Simulation summary

A surface Zr atom (bonded to 6 O, and to N of the adsorbate; 1.5 Å below the adsorbate-free surface's top heavy atom) beside intact adsorbed trisilylamine on hydroxylated monoclinic ZrO2(-111), with 4.5 bridging OH per nm² (coverage 0.75 per nm²) was studied in PBEsol ΔSCF on r²SCAN+rVV10 geometries (remark: its lab check passed, but had no case like this; its calibration, in a metal, may not carry over; less sure for a transition metal in a compound), where its Zr 3d5/2 core-level binding energy (CLBE, from the surface's pre-adsorption vacuum level, aligned to one measured peak) equals 185.77 eV.